First-principles data

In4P3As in Amm2, uniaxial ε_[001] = +2%, ε⊥ = 0 | HSE06@PBE | calculated band gap Eg: 0.90 eV
Pb2F2ClBr in P4mm, +1.5% uniaxial strain parallel to [100] | DFT-PBE | volume: 22.5 Å³ per atom